Simulation summary

With AM05, we obtain for copper tantalum antimonide (CuTa₂Sb₃) in P-4m2 a theoretical bandgap of 0.00 eV.